DFT results

* HfCuGe2 (P4/nmm), Ti(Hf) defect, substitution level 1/8: optPBE-vdW (remark: doubtful: it includes the strain energy of another functional's geometry) substitutional energy 0.3 eV
* V2Ir9Zn (P4/mmm), Ti(V) defect, substitution level 1/8: DFT-PBEsol substitutional energy -0.8 eV
* spinel zinc gallium oxide, Hf(Ga) defect, substitution level 1/8: GAM substitutional energy -1.6 eV
* YRh4Si2 (P42/mnm), As(Si) defect, substitution level 1/8: DFT-PBEsol substitutional energy 0.6 eV
* BeZnSe2 (P-4m2), I substituting for Se, 1 in 16: hybrid DFT (HSE06) (remark: doubtful: it includes the strain energy of another functional's geometry) substitutional energy 3.2 eV
* rock-salt NbC (Fm-3m), In substituting for Nb, 1 in 16: MACE-MPA-0 (machine-learned potential) substitutional energy 4.6 eV
* purple gold (AuAl2), Hf(Au) defect, substitution level 1/16: DFT (r2SCAN) (remark: doubtful) substitutional energy 3.3 eV
* D022 tantalum trialuminide (I4/mmm), Nb(Ta) defect, substitution level 1/9: DFT-PBEsol substitutional energy -0.4 eV
* Cs2AgVS4 (Fddd), Sn(V) defect, substitution level 1/4: DFT-PBEsol substitutional energy 3.0 eV
* In6P2As3Sb (P3m1), Sn substituting for P (site 1 of 2), 1 in 6: DFT-PBEsol (remark: doubtful) substitutional energy 0.4 eV
* Sr3MnN3 (Cmcm), Cd(Mn) defect, substitution level 1/4: DFT-PBEsol substitutional energy 2.3 eV
* In2Ga2As3Sb (Pmm2), Ge(Ga) defect (next to 4 As), substitution level 1/8: r2SCAN+SOC (remark: doubtful: the k-mesh, or the interpolation on it, may be too coarse) substitutional energy 1.2 eV
* Ba2Sn3S8 (C2/m), As(S) defect (site 2 of 3), substitution level 1/16: DFT (r2SCAN) substitutional energy 2.0 eV
* α-MoB2 (P6/mmm), Gd substituting for Mo, 1 in 8: MACE-MPA-0 (machine-learned potential) substitutional energy -1.0 eV
* BeZnS2 (I-42d), Cu(Zn) defect, substitution level 1/8: DFT-PBEsol substitutional energy 1.7 eV
* Zr2Co6B (Fm-3m), Cu(Co) defect, substitution level 1/24: hybrid DFT (HSE06) (remark: doubtful: the cell isn't fully relaxed) substitutional energy 0.1 eV